Task: estimate the MACE-MPA-0 (machine-learned potential) result for La2Mo4O15 (P21/c) (+1% biaxial strain in the (001) plane, other dimensions held).
Answer: E_strain 1.034 meV per atom and average in-plane stress (tensile positive) 1.035 GPa

Q: What does r2SCAN+D3(BJ) give for HfSn3S4Se2Te2 (Cm) (-0.8% biaxial strain in the (001) plane)?
A: The lattice constant a is 12.53 angstrom, the unit-cell parameter b is 7.500 angstrom, the lattice constant c is 9.101 angstrom, the crystallographic density Dx is 5.719 g/cm³, the mean nearest-neighbour distance is 2.620 angstrom and the shortest Sn nearest-neighbour distance is 2.603 angstrom.